- K2Ag2ZrTe4 [C2, #5], Vac_Ag^0 (site 2 of 2), 36-atom cell: HSE theoretical largest energy gap near the Fermi level 1.968 eV, theoretical energy of the lowest unoccupied state relative to the highest occupied state 0.000 eV